According to r2SCAN+rVV10, the (100) surface plane of Ba₂ZnS₃ in #62 (terminated by Zn over S) has a position of filled surface states above the valence band edge of 0.28 eV and a tensile surface stress τ averaged over in-plane directions of 0.8 N/m.